DFT results

The (100) surface of ordered Hf₀.₅Ti₀.₅GeSi in No. 5 (6.5 Å thick film) was studied in GGA-PBE (remark: doubtful: it includes the strain energy of another functional's geometry), where its E_surf equals 1.55 J m⁻². The (001) surface of FeCoSi₄ in No. 12 (12.9 Å thick film) was studied in GGA-PBEsol (remark: doubtful: the reference from which the result counts may be unsound), where its E_surf equals 2.25 J m⁻².